* platinum thermal ALD on the Pt(111) surface by alternating PtF₆ and CH₃OH pulses, doses: 10 Pa for 2 s then 100 Pa for 10 s, with 5 s purges: a mean-field microkinetic model on r2SCAN+rVV10//rev-vdW-DF2 (worse than guessing on published processes) (remark: this model missed its lab check; depends on steps whose barriers are unknown; no growth of Pt; that may be false, as this functional puts deposition too far uphill) net number of Pt atoms deposited per unit area per cycle at 300 °C 0.00 atoms/nm²